DFT results

Cu3ScIn2O6 (C2/m) by PBEsol (remark: doubtful) => hole effective mass m_h* harmonically averaged over directions 2.813 m₀
VNb5 (C2/m), Hf atom occupying a Nb lattice site (Hf_{Nb}) (site 3 of 3), substitution level 1/20 by PBEsol => energy of substitution 0.3 eV
Zn2IrTa (F-43m), (110) surface plane, thickness t = 13.1 Å by r2SCAN+SOC (remark: doubtful: the cells may differ in a second way, such as a distortion that only some of them made, so their differences needn't come from the stated change) => WF 4.7 eV
RhIr2Fe (Pmm2), (110) surface plane, thickness t = 6.5 Å by MACE-MPA-0 (machine-learned potential) (remark: not the ground state) => specific surface energy 2.1 J m⁻²
Gd2Bi2S3O3 (Cm) by r²SCAN (remark: doubtful: it includes the strain energy of another functional's geometry) => ΔH_mix relative to GdBiO3 (Cm) and GdBiS3 (Cm) -33.56 meV/atom
TiAg2 (P6/mmm) by PET-OMAD-S (machine-learned potential) => average volume per atom 17 A^3/atom
MnRu2Sn (Fm-3m) by PBEsol (remark: not the ground state) => heat of formation -0.1 eV atom⁻¹
CuNi3La2As4 (P-4m2), Pt atom occupying a Cu lattice site (Pt_{Cu}), substitution level 1/4 by HSE06 => DOS within ~0.4 eV of E_F 0.282 states/eV per atom
dinickel boride (Ni2B) (Fm-3m), (111) surface plane, thickness t = 8.3 Å by PET-OMat-S (machine-learned potential) => specific surface energy 1.9 J m⁻²
Ba2Au4Zn3Ga (P-4m2), neutral Au-on-Zn antisite (5-fold site), 30-atom cell by rev-vdW-DF2 => DOS within ~0.4 eV of E_F 0.454 states/eV per atom
TiGeSe6 (P-1), vanadium atom occupying a Ti lattice site, substitution level 1/4 by MACE-MPA-0+D3(BJ) (machine-learned potential) => energy of substitution 1.4 eV
ordered Ge0.3125Si0.6875 (P3m1), neutral vacant Si site (Va_{Si}) (site 7 of 11), Si-rich limit, 64-atom supercell by rMS-RPBEl (remark: doubtful: it includes the strain energy of another functional's geometry) => E_form 2.9 eV
Pd2BaGe (R-3m), (11-20) surface plane, thickness t = 8.7 Å by rMS-RPBEl (remark: doubtful: it includes the strain energy of another functional's geometry) => specific surface energy 0.8 J m⁻²
W3S4Te2 (Cm), vanadium atom occupying a W lattice site (next to 5 S and 1 Te), substitution level 1/9 by rVV10 => theoretical largest spacing between adjacent energy levels near the Fermi level 0.648 eV, theoretical ε(lowest unoccupied) − ε(highest occupied) 0.000 eV
Au2MnMg (P4/mmm), Ag atom occupying a Mg lattice site (Ag_{Mg}), substitution level 1/8 by PBEsol => energy of substitution 0.9 eV
PdNbSi (Pnma), vanadium atom occupying a Nb lattice site, 25% V doping by r²SCAN => cell parameter a 6.422 Å, unit-cell edge length b 3.717 Å, unit-cell edge length c 7.425 Å, average nearest-neighbor distance at the 13-coordinate dopant site 2.854 Å, volumetric strain based on volume per atom -1.933 %